Simulation summary

At the rev-vdW-DF2 level, the (100) facet of La-Pt-Ga-Al compound LaPtGa2Al in Imm2 (t_film = 17.0 Å) shows an electron work function of 4.14 eV.

At the LDA level, the (100) facet of strontium indium phosphide SrInP in Pnma (t_film = 11.1 Å) shows an electron work function of 3.91 eV.

According to HSE06, the (100) surface of Ir3RhAl4 in I4/mmm (10.6 Å film) has an electron work function of 5.14 eV.

At the r2SCAN+SOC level, the (11-20) facet of ordered Mg2IrGe0.5Si0.5 in P-6m2 (t_film = 6.3 Å) shows an electron work function of 4.13 eV.

At the r²SCAN level, a thin film exposing the (001) face of Ru-Ir-Co compound RuIr3Co (around 10 Å in thickness, indices relative to the ordered structure's axes, outermost Ir exchanged for Cu) (remark: doubtful) shows an electron work function of 4.74 eV.

At the r²SCAN level, P on the S site (site 1 of 3) in a sheet of ordered ZrS1.5Se0.5 (1-in-18 replacement) shows an electron work function of 6.59 eV.

At the HSE06 level, a thin film exposing the (110) face of barium zinc germanide Ba3Zn2Ge4 (around 8 Å in thickness, indices relative to the ordered structure's axes, outermost Zn exchanged for Cd) shows an electron work function of 2.93 eV.

According to PBEsol, the (001) surface of ZrGa2Al3 in C2/c (11.7 Å film) has an electron work function of 4.12 eV.

According to r²SCAN, the (010) facet of Sc6Te3SeS2 in C2/m (t_film = 17.4 Å) has an electron work function of 3.13 eV.

According to HSE03, the (100) facet of ordered Hf0.5Ti0.5B2 in I-4m2 (t_film = 9.5 Å) has an electron work function of 4.62 eV.

According to SG4, a thin film exposing the (10-10) face of magnesium aluminum boride MgAl2B6 (approximately 14 Å in thickness, {11-20}-oriented in the parent hexagonal frame, indium in place of the outermost aluminum) has an electron work function of 4.02 eV.

At the PBEsol level, the (110) facet of francium niobium bromide Fr2NbBr6 in Fm-3m (t_film = 7.6 Å) shows an electron work function of 4.23 eV.

At the PBEsol level, the (110) facet of Ba-Y-Pt compound BaYPt2 in P4/mmm (t_film = 7.5 Å) shows an electron work function of 2.73 eV.

At the r²SCAN level, the (110) facet of Ca-Au-Ga compound Ca2AuGa in Fm-3m (t_film = 7.6 Å) shows an electron work function of 3.30 eV.

According to GAM, the (001) facet of La-Zn-In compound LaZn2In in Pmma (t_film = 23.0 Å) has an electron work function of 3.35 eV.

At the rVV10 level, a two-dimensional crystal of CoSeS in P3m1 (2-layer slab) (remark: doubtful) shows an electron work function of 5.46 eV.